Simulation summary

crystal & symmetry & system & method & remark & lattice thermal conductivity κ$_L$ at 200 K [W/(m·K)] & lattice thermal conductivity κ$_L$ at 400 K [W/(m·K)] & lattice thermal conductivity κ$_L$ at 600 K [W/(m·K)] \\
\hline
wurtzite AlN & P63mc & Mn on Al's site, neutral, 4 unpaired electrons, 1e20 defects/cm³, averaged over directions & HSE06 (partly with r2SCAN force constants) + T-matrix and Boltzmann transport & the same calculation in r2SCAN missed its lab check; leaves out scattering by the defect's spin or reorientation & 217 & 116 & 81.7 \\
4H-SiC & P63mc & interstitial Fe, 4H polytype, neutral, 2 unpaired electrons, 1e20 defects/cm³, averaged over directions & HSE06 (partly with r2SCAN force constants) + T-matrix and Boltzmann transport & the same calculation in r2SCAN missed its lab check; leaves out scattering by the defect's spin or reorientation; from a small supercell, whose images affect the defect strongly & 235 & 116 & 83.5 \\
diamond (carbon) & - & lanthanum substitutional (LaC), [defect] = 1×10²⁰ cm⁻³, q = +1, ignoring scattering from mobile carriers & PBEsol (partly with r2SCAN force constants) + T-matrix and Boltzmann transport & the same calculation in r2SCAN missed its lab check on dopants that give free carriers; from a small supercell, whose images affect the defect strongly & 514 & 348 & 320 \\
β-trisilicon tetranitride & P6$_3$/m, no. 176 & substitutional beryllium impurity at the silicon site (BeSi), defect charge -2, conc. 1E20 cm-3, w/o free-carrier scattering, directional avg. & PBEsol (partly with r2SCAN force constants) + T-matrix and Boltzmann transport & the same calculation in r2SCAN missed its lab check on dopants that give free carriers; the defect's scattering is probably a little low; the change in the bonds probably reaches beyond the atoms calculated; this method makes the pure crystal's conductivity far too high & 212 & 92.9 & 58.8 \\
MgO & Fm-3m & Ca on Mg's site, neutral, 1e20 defects/cm³ & r2SCAN + T-matrix and Boltzmann transport & this method missed its lab check & 74.2 & 35.0 & 22.4 \\
sapphire (aluminum(III) oxide) & - & copper interstitial (Cu$_{\mathrm{i}}$), defect charge +1, conc. 1E20 cm-3, w/o free-carrier scattering, directional avg. & r2SCAN + T-matrix and Boltzmann transport & this method missed its lab check on dopants that give free carriers; the defect's scattering is probably a little low; rough, as an atom is too loosely held to be harmonic & 49.0 & 22.2 & 15.1 \\
ZnInGaO4 & R3m & Au on In's site, ordered model, charge +2, no free-carrier scattering, 1e20 defects/cm³, averaged over directions & r2SCAN + T-matrix and Boltzmann transport & this method missed its lab check on dopants that give free carriers; the defect's scattering is probably a little low; the change in the bonds probably reaches beyond the atoms calculated; the real, disordered material conducts heat much less well & 33.9 & 15.2 & 9.96 \\